Computed values

vdW-DF2 predicts that PdNb2S6 (C2/m, no. 12) (under biaxial strain of -1.2% in the (010) plane) has an average DOS within approximately ±0.2 eV of the Fermi level of 0.145 states/eV per atom, an elastic strain energy of 1.955 meV/atom and a half-trace of the in-plane stress tensor (compression negative) of -1.258 GPa.
TASK gives SnSb3 (R-3m, no. 166) (uniaxially strained by -1% along [11-20]) an average DOS within approximately ±0.2 eV of the Fermi level of 0.254 states/eV per atom.
PBEsol+SOC gives D019 MoCo3 an average DOS within approximately ±0.2 eV of the Fermi level of 0.832 states/eV per atom, a maximum site-projected spin moment of 0.314 μB and a largest orbital moment magnitude on any atom of 0.011 μB.
WC gives In3Al2N4As (Imm2, no. 44) (under biaxial strain of +1.6% in the (001) plane) an average DOS within approximately ±0.2 eV of the Fermi level of 0.085 states/eV per atom.